formula; symmetry; case; functional; total magnetic moment per cell [μB]; largest on-site spin moment [μB]
PdSiS2Se; C2/m; arsenic replacing selenium, 1 in 6; rVV10; 1; 0.179
BaHfWN4; P21/m; selenium replacing nitrogen (site 1 of 3), 1 in 16; AM05; 0.999; 0.396
LiCO2; P21/c; N substituting for C, 1 in 8; DFT-r2SCAN; 1; 0.211
scheelite-type ScVO4; I41/a; Ti substituting for V, 1 in 8; DFT-r2SCAN; 1; 0.119
Sc6WO12; R-3; sodium replacing scandium, 8.33% Na; DFT-PBEsol; 2; 0.373
LaGaOS2; Pbcm; phosphorus replacing oxygen, 1 in 8; DFT-r2SCAN; 1; 0.328
strontium molybdate(VI) (SrMoO4); C2/c; zirconium replacing molybdenum, 1 in 4; DFT-r2SCAN; 2; 0.621
Ba2RuSnO6; Fm-3m; neutral interstitial tin, 30-atom cell; DFT-HSE06; 4; 1.223